Crystal  System  Theory  Remark  P 2p binding energy shift with respect to the pristine bulk [eV]  Initial-state term of ΔEB(P 2p) (defective minus perfect crystal) [eV]  Final-state term of the P 2p CLS (referenced to the defect-free bulk) [eV]
GaP (gallium(III) phosphide)  Si incorporated on the Ga sublattice complexed with a vacant Ga site, charge -2, atom: P with 3 Ga at 2.31 to 2.32 Å, 2.1 Å from the defect  r2SCAN ΔSCF  such values missed their lab check, which had only other elements; one k-point can split like atoms by about 0.3 eV  -1.43  -1.42  -0.01